Simulation summary

Compound; Case; Functional; Remark; Result
monoclinic MoO2(10-1) deposited on orthorhombic SrTa2O6(100); -; r2SCAN+rVV10; this method failed a lab check: work of separation; work of separation per unit area 1.19 J m⁻²
Ba3Zr on amorphous HfO2; -; r2SCAN; a learned potential made the glass; Φm of the separated electrode 2.409 eV
cubic AlSb(110) on tetragonal InGaSb2(100) [zincblende (110)], lattice match 3; -; r2SCAN+rVV10 with dielectric-dependent hybrid r2SCAN band edges; this method missed its lab check; "VBM of AlSb relative to InGaSb2 -0.64 eV; CBM of AlSb relative to InGaSb2 0.99 eV"
cubic KNiF3(100) on tetragonal AlInP2(001) [zincblende (100)]; -; r2SCAN+rVV10 with HSE06 band edges; -; "VBM of KNiF3 relative to AlInP2 -1.82 eV; CBM of KNiF3 relative to AlInP2 2.23 eV"
Al0.75Ga0.25As0.1875P0.625Sb0.1875/Ge0.875Si0.125 heterostructure grown on GaAs(110); -; HSE06+SOC; this method failed a lab check: barrier for electrons; CBM of Ge0.875Si0.125 relative to Al0.75Ga0.25As0.1875P0.625Sb0.1875 0.008 eV
rhombohedral Al2O3(11-23) deposited on orthorhombic CdP2(100); -; r2SCAN+rVV10; -; "work of separation per unit area 0.74 J m⁻²; minimum interfacial distance 2.23 Å; interface dipole (ID) 0.13 eV"
BaO(110) covered by Ni(111); -; r2SCAN+rVV10 with HSE06 band edges; -; electron Schottky barrier 0.62 eV
Ti3Ni in contact with HfO2; -; r2SCAN; "a learned potential made the glass; this method failed a lab check: effective work function on HfO₂"; Φm,eff 3.560 eV
crystalline NbTiC2 on amorphous HfO2; -; r2SCAN with HSE06 band edges; "a learned potential made the glass; doubtful"; hole Schottky barrier 3.731 eV
cubic InP(100) deposited on tetragonal ZnSnAs2(100), lattice match 2; -; r2SCAN+rVV10; -; minimum distance across the interface 2.34 Å
amorphous SiO2/largely crystalline HfO2 with a mixed oxide layer of 50% Eu and 50% Zr; -; r2SCAN with HSE06's opening; "a learned potential made the glass; 4f levels left out"; calculated energy gap of the slab 5.097 eV
R-3m Bi(0001) on Amm2 BaTiO3(010); -; r2SCAN+rVV10; this method failed a lab check: work of separation; work of separation per unit area 0.36 J m⁻²
Cmcm SrSn(010) on P63/mmc Os(10-11); -; r2SCAN+rVV10; -; "work of separation per unit area 2.12 J m⁻²; minimum interfacial distance 2.75 Å; work function difference (SrSn minus Os) -3.22 eV"
rhombohedral PtCoO2(11-20) deposited on tetragonal Ba2PbO4(001); -; r2SCAN+rVV10; -; "minimum interfacial distance 1.80 Å; interface dipole (ID) 2.19 eV"
hexagonal Pd2Si(11-21) deposited on cubic ZnTe(110); -; r2SCAN+rVV10; this method failed a lab check: work of separation; work of separation per unit area 0.87 J m⁻²
CaSnO3/SrHfO3 on KTaO3(001); -; a dielectric-dependent hybrid+SOC; this method failed a lab check: barrier for electrons; CBM of SrHfO3 relative to CaSnO3 1.793 eV
β-Ga1.75Al0.25O3/β-Ga1.25Al0.75O3 heterostructure grown on β-Al0.5Ga1.5O3(001); -; a dielectric-dependent hybrid+SOC; -; "CBM of β-Ga1.25Al0.75O3 relative to β-Ga1.75Al0.25O3 0.459 eV; calculated Eg(β-Ga1.75Al0.25O3) 5.348 eV; calculated Eg(β-Ga1.25Al0.75O3) 5.868 eV"
Ga3Mo in contact with Al2O3; -; r2SCAN with HSE06 band edges; "a learned potential made the glass; doubtful"; hole Schottky barrier 4.392 eV
Fm-3m CaF2(110) on R-3c PrAlO3(10-14); -; r2SCAN+rVV10 with HSE06 band edges; 4f levels left out; "VBM of CaF2 relative to PrAlO3 -2.78 eV; CBM of CaF2 relative to PrAlO3 1.27 eV"
cubic LaAlO3(110) deposited on cubic CoSi2(110); -; r2SCAN+rVV10; this method missed its lab check; film ε∞,zz (z along the surface normal) 4.47
Mg on F-terminated diamond(001); -; r2SCAN with HSE06 band edges; this method failed its lab check; "electron Schottky barrier 0.48 eV; hole Schottky barrier 4.82 eV"
polar orthorhombic hafnia-type ZrO2(110) covered by Ir(111); -; r2SCAN+rVV10; -; separation between the metal and substrate slabs 2.08 Å
amorphous SnTiO4 on GaN; -; r2SCAN; a learned potential made the glass; "dielectric film density 4.488 g/cc; ε∞ of the gate dielectric 4.007"
Pm-3m TiIr3(100) on I41/a SrZnF4(001); -; r2SCAN+rVV10; this method failed a lab check: work of separation; work of separation per unit area 1.61 J m⁻²
rhombohedral KLaS2(0001) on trigonal Ge2Sb2Te5(0001); -; r2SCAN+rVV10 with HSE06 band edges; -; "VBM of KLaS2 relative to Ge2Sb2Te5 0.11 eV; CBM of KLaS2 relative to Ge2Sb2Te5 3.23 eV"
cubic Fe(100) deposited on tetragonal TiAlN2(001) [rock salt (100)]; -; r2SCAN+rVV10; -; "work of separation per unit area 4.67 J m⁻²; minimum interfacial distance 2.01 Å; work function difference (Fe minus TiAlN2) 2.15 eV"
tetragonal AlInAs2(112) [zincblende (110)] on tetragonal CuInSe2(110), lattice match 2; -; r2SCAN+rVV10 with HSE06 band edges; not checked against measurements; "VBM of AlInAs2 relative to CuInSe2 0.12 eV; CBM of AlInAs2 relative to CuInSe2 0.78 eV"
Er3Si5 on top of Si(110), with In segregated at the interface; -; r2SCAN; -; interfacial energy γ 0.72 J m⁻²
Ca-terminated CaSnO3(010) covered by CuZn(110); -; r2SCAN+rVV10; this method failed a lab check: a work of adhesion's change between two substrates; "interface separation energy 0.85 J m⁻²; Wad (capped at 2γ_metal) 0.85 J m⁻²; contact angle (CA) 118 degrees"
In in place of Si at the interface of Ti5Si3(10-11) on Si(001); 1.69×10¹⁴ per cm²; r2SCAN; "another sort of site lies lower; an idealized interface; this method failed its lab check"; electron barrier change due to interface doping, ΦBn(doped) − ΦBn(clean) 0.34 eV
cubic LiGa(110) deposited on tetragonal HfSiO4(100); -; r2SCAN+rVV10; -; "minimum interfacial distance 1.85 Å; interface dipole (ID) 0.12 eV"
Cd0.9375Mg0.0625Se0.25Te0.75/MgTe heterostructure grown on CdTe(001); -; HSE06+SOC; -; "CBM of MgTe relative to Cd0.9375Mg0.0625Se0.25Te0.75 1.207 eV; VBM of Cd0.9375Mg0.0625Se0.25Te0.75 relative to MgTe 0.555 eV; calculated Eg(Cd0.9375Mg0.0625Se0.25Te0.75) 1.173 eV; calculated Eg(MgTe) 2.935 eV"